First-principles data

CaZn3O4 [Amm2] by DFT (r2SCAN) → electron effective mass 0.27 electron masses
Ca2RhPt3Sn4 [P-4m2] by DFT (r2SCAN) → formation energy -0.77 eV per atom